Simulation summary

HSE06 predicts that CaZnGe (P63/mmc) has a mean density of states in a window of roughly ±0.2 eV centred on EF of 0.106 states/eV per atom.

PET-OMat-S (machine-learned potential) gives In5GaAs2Sb4 (P3m1) a Hill shear modulus of 19.08 GPa, a VRH Young's modulus of 49.35 GPa, a second-order elastic constant C11 of 67.68 GPa, a second-order elastic constant C12 of 29.05 GPa, a second-order elastic constant C13 of 20.83 GPa and a second-order elastic constant C33 of 81.01 GPa.

r²SCAN gives Na4SSe (P4/mmm) a ρ_calc of 2.308 g/cm³, an average nearest-neighbour interatomic distance of 2.854 angstrom, a cell parameter a of 4.687 angstrom, a lattice parameter c of 6.649 angstrom and a mean bond length between the Na site and its 10 nearest neighbours of 3.140 angstrom.

r2SCAN-L predicts that La3InS (Pm-3m) has a mean density of states in a window of roughly ±0.2 eV centred on EF of 0.622 states/eV per atom.